formula	space group	case	functional	calculated electronic band gap [eV]
HgSnBi	I4mm	on the lattice of InSnBi	mBEEF	0.00